Computed values

The (11-20) surface of Ta2NbWC3 (R3m) (4.6 Å film) was studied in optPBE-vdW, where its workfunction equals 4.23 eV. Within r²SCAN, chlorine replacing nitrogen (Cl_{N}) in inverse perovskite InTi3N (11.1% Cl) (remark: doubtful: the moment doesn't fit the electron count, so bands are partly filled on this k-mesh) is found to have a total spin magnetic moment of the cell of 15.56 μB and a highest spin magnetic moment among all atomic sites of 0.432 μB. The (100) surface of TiSiSb (P4/nmm) (7.2 Å film) was studied in r2SCAN+D3(BJ)-ATM, where its workfunction equals 4.29 eV. a (100)-oriented stannite CdAg2GeSe4 surface (11.7 Å film) was studied in PET-OMAD-S (machine-learned potential), where its γ_surf equals 0.51 J/m².